Computed values

Formula & Space group & Case & Method & Remark & Result \\
\hline
an extra Ge atom in organosilicate glass (SiCOH) with CH2 as a quarter of its bridges & - & Fermi level at mid-gap & PBEsol on r2SCAN geometries & not checked against measurements; the glass is a bond-switching model; no lower charge was tried & q of the most stable charge state 0.00 e \\
gallium arsenide GaAs & F$\bar{4}$3m & Si_Ga at the Ga core of the vacancy-type Frank partial dislocation, 1/3⟨111⟩ partial dislocation, line along ⟨110⟩, fault in the (111) plane, core configuration of lowest energy found, periodic images of the defect 16.0 Å apart along the line & HSE06 on r2SCAN geometries & not checked against measurements & equilibrium charge state q at the dislocation core for E$_{F}$ = E$_{VBM}$ + E$_{g}$/2 1 e; thermodynamically stable defect charge state in bulk, midgap Fermi level 1 e \\
Rh_i in amorphous SrTiO$_{3}$ & - & E$_{F}$ at midgap & DD-PBE0 on r2SCAN geometries & not checked against measurements; a learned potential made the glass & q of the most stable charge state 1 e \\
Nb_i in amorphous InGaZnO$_{4}$ & - & E$_{F}$ at midgap & r2SCAN+rVV10 on r2SCAN geometries & not checked against measurements; a learned potential made the glass; the cell was lower at charge +4, which isn't counted & q of the most stable charge state 5 e \\
interstitial W impurity in hydrogenated silicon nitride dielectric (amorphous SiN:H, [H] = 20 at.%) & - & E$_{F}$ at midgap & DD-PBE0 on r2SCAN geometries & not checked against measurements; the glass is a bond-switching model; no lower charge was tried & q of the most stable charge state 0.00 e \\
Co_i in amorphous Al$_{3}$O$_{3}$N & - & E$_{F}$ at midgap & DD-PBE0 on r2SCAN geometries & not checked against measurements; a learned potential made the glass & q of the most stable charge state 1 e \\
interstitial iridium impurity in amorphous hydrogenated silicon-rich nitride (SiN:H, 13% H) & - & E$_{F}$ at midgap & HSE06 on r2SCAN geometries & not checked against measurements; the glass is a bond-switching model; no lower charge was tried & q of the most stable charge state -1 e \\
Rh_i in amorphous Nb$_{2}$O$_{5}$ & - & E$_{F}$ at midgap & HSE06 on r2SCAN geometries & not checked against measurements; a learned potential made the glass & q of the most stable charge state 3 e \\
Si & Fd$\bar{3}$m & tantalum replacing silicon at the Frank partial dislocation bordering an inserted extra plane, Burgers vector 1/3⟨111⟩, line along ⟨110⟩, fault plane (111), core structure: 5/7 ring, with every atom fourfold, one defect per 15.4 Å of line & HSE06 on r2SCAN geometries & not checked against measurements & equilibrium charge state q at the dislocation core for E$_{F}$ = E$_{VBM}$ + E$_{g}$/2 0.00 e; thermodynamically stable defect charge state in bulk, midgap Fermi level 0.00 e; +1/0 charge-state transition energy at the dislocation core, referenced to the bulk valence band edge 0.29 eV; charge transition level ε(+1/0) in the bulk, relative to the VBM 0.36 eV; charge transition level ε(0/-1) in the bulk, relative to the VBM 0.81 eV \\
Ag_i in amorphous La$_{2}$O$_{3}$ & - & E$_{F}$ at midgap & DD-PBE0 on r2SCAN geometries & not checked against measurements; a learned potential made the glass & q of the most stable charge state 1 e \\
Ge_i in amorphous Zr$_{2}$Al$_{2}$O$_{7}$ & - & E$_{F}$ at midgap & DD-PBE0 on r2SCAN geometries & not checked against measurements; a learned potential made the glass & q of the most stable charge state 4 e \\
Mg_i in amorphous ZrO$_{2}$ & - & E$_{F}$ at midgap & DD-PBE0 on r2SCAN geometries & not checked against measurements; a learned potential made the glass & q of the most stable charge state 2 e \\
an extra Ge atom in amorphous Si4O5N2 & - & Fermi level at mid-gap & HSE06 on r2SCAN geometries & not checked against measurements; a learned potential made the glass; no lower charge was tried & q of the most stable charge state 0.00 e \\
extra Ba atom in porous organosilicate glass (SiCOH) with two methyl groups to three Si & - & E$_{F}$ at midgap & DD-PBE0 on r2SCAN geometries & not checked against measurements; the glass is a bond-switching model & q of the most stable charge state 2 e \\
Fe_i in amorphous HfO$_{2}$ & - & E$_{F}$ at midgap & HSE06 on r2SCAN geometries & not checked against measurements; a learned potential made the glass & q of the most stable charge state 2 e \\
gallium nitride GaN & P6$_{3}$mc & Ga-site In at a full basal ⟨a⟩ screw dislocation, Burgers vector 1/3⟨11-20⟩, line along ⟨11-20⟩, core structure: shuffle set, in the middle of a six-membered ring, one defect per 12.7 Å of line & HSE06 on r2SCAN geometries & not checked against measurements & equilibrium charge state q at the dislocation core for E$_{F}$ = E$_{VBM}$ + E$_{g}$/2 0.00 e; thermodynamically stable defect charge state in bulk, midgap Fermi level 0.00 e \\
zinc telluride ZnTe & F$\bar{4}$3m & Na_i at the Zn-terminated core of the 30° Shockley partial, Burgers vector 1/6⟨112⟩, line along ⟨110⟩, glide plane (111), core structure: glide set, unreconstructed, one defect per 17.3 Å of line & HSE06 on r2SCAN geometries & not checked against measurements & equilibrium charge state q at the dislocation core for E$_{F}$ = E$_{VBM}$ + E$_{g}$/2 -1 e; thermodynamically stable defect charge state in bulk, midgap Fermi level 1 e \\
an extra Ni atom in amorphous Al2SiO5 & - & Fermi level at mid-gap & HSE06 on r2SCAN geometries & not checked against measurements; a learned potential made the glass & q of the most stable charge state 1 e \\
Au_i in amorphous Al$_{2}$O$_{3}$ & - & E$_{F}$ at midgap & DD-PBE0 on r2SCAN geometries & not checked against measurements; a learned potential made the glass & q of the most stable charge state 1 e \\
Co_i in amorphous Ta$_{3}$N$_{5}$ & - & E$_{F}$ at midgap & r2SCAN+rVV10 on r2SCAN geometries & not checked against measurements; a learned potential made the glass & q of the most stable charge state 2 e \\
interstitial W atom in organosilicate glass (SiCOH) with CH3:Si = 1:1 & - & E$_{F}$ at midgap & DFT-r2SCAN & not checked against measurements; the glass is a bond-switching model; no lower charge was tried & q of the most stable charge state 0.00 e \\
an extra In atom in amorphous SiOₓ with x = 1.75 & - & Fermi level at mid-gap & HSE06 on r2SCAN geometries & not checked against measurements; the glass is a bond-switching model & q of the most stable charge state 1 e \\
La_i in amorphous WO$_{3}$ & - & E$_{F}$ at midgap & DFT-r2SCAN & not checked against measurements; a learned potential made the glass & q of the most stable charge state 3 e \\
Ge & Fd$\bar{3}$m & Te substituting for Ge at the 90° Shockley partial, Burgers vector 1/6⟨112⟩, line along ⟨110⟩, glide plane (111), core structure: glide set, with the double-period reconstruction, one defect per 16.1 Å of line & HSE06 on r2SCAN geometries & not checked against measurements; an electronic state is unsure & equilibrium charge state q at the dislocation core for E$_{F}$ = E$_{VBM}$ + E$_{g}$/2 1 e; thermodynamically stable defect charge state in bulk, midgap Fermi level 2 e; +2/+1 charge-state transition energy at the dislocation core, referenced to the bulk valence band edge 0.10 eV; +1/0 charge-state transition energy at the dislocation core, referenced to the bulk valence band edge 0.40 eV; charge transition level ε(+2/+1) in the bulk, relative to the VBM 0.60 eV \\